Computed values

When Fe adatom on free-standing h-BN monolayer with one 90°-rotated bond (Stone-Wales defect) (at its most stable site) is calculated with r²SCAN+rVV10 (remark: the atom heals the defect), the height above the sheet's mid-plane is 2.24 Å, the Bader charge of Fe is 0.12 e, the Hirshfeld moment of Fe is 3.92 μB, the net spin moment is 4 μB, the shortest Fe-N distance is 2.20 Å and the shortest Fe-B distance is 2.44 Å.
We ran ωB97M-V//ωB97X-D3(BJ) on gaseous TiMeCl3 (name: trichloro(methyl)titanium) (remark: not checked against measurements) and found that its vertical ionization energy is 10.90 eV, its adiabatic ionization energy is 9.96 eV, its vertical electron affinity is 1.88 eV, its adiabatic electron affinity is 2.46 eV and its anion vertical detachment energy is 2.90 eV.
When substitutional C on the P site (C_P) in gallium phosphide (GaP) (defect charge -1, carrier-phonon scattering not included) is calculated with HSE06 (partly with r²SCAN force constants) + T-matrix and Boltzmann transport (remark: the same calculation in r2SCAN missed its lab check on dopants that give free carriers; the defect's scattering is probably a little low), the threshold defect concentration (lowering the lattice thermal conductivity at 300 K by 10%) is 2.8e+19 cm⁻³ and the threshold defect concentration (lowering the lattice thermal conductivity at 300 K by 50%) is 4.1e+20 cm⁻³.
We ran r2SCAN on Cu at the Σ5 (310)[001] symmetric tilt grain boundary in fcc Al (substituting for Al on the boundary plane, one solute atom per 1.01 nm²) (remark: this method missed its lab check) and found that its segregation energy from a substitutional site in bulk Al (negative if bound) is -0.33 eV.